PBEsol run on Cd4SSe3 [Pmmm] finished: density = 6.898 g/cm³, mean distance to the nearest neighbour = 2.759 Å, lattice constant a = 3.933 Å, lattice constant b = 5.580 Å, lattice constant c = 7.883 Å, mean distance from the Cd site to its 6 nearest neighbours = 2.786 Å
r2SCAN run on In3Al3P2As4 [P3m1] finished: formation energy = -0.49 eV/atom
r2SCAN+rVV10 run on Ti2Pt2TlSb [I-42d] (remark: doubtful: it includes the strain energy of another functional's geometry) finished: formation energy = -0.73 eV/atom
HSE06 run on Mo2CrMn3 [R-3m], (0001) biaxial strain, ε = -0.5% finished: lowest optical phonon at the zone centre (negative if imaginary) = 95.61 cm⁻¹